{"compound": "wurtzite-type GaN with calcium substituted on 8.33% and titanium on 8.33% of the cation sites", "system": "(0001) film, -2% biaxial strain, one Ga40Ca4Ti4N48 SQS", "method": "PBEsol", "remark": "the same calculation in r2SCAN+rVV10 missed its lab check", "optical dielectric constant normal to the c-axis": 6.18, "electronic contribution-only relative permittivity ε∞,33, 3 ∥ c": 6.58}